First-principles data

Task: estimate the HSE06 result for orthorhombic NiCaSi2 [Cmcm].
Answer: density of states within about 0.2 eV of the Fermi level 0.311 states/eV per atom

Task: estimate the HSE06 result for tetragonal Sr4GeS5 [I4].
Answer: calculated widest gap near the Fermi level 3.203 eV and calculated gap between filled and empty levels 3.203 eV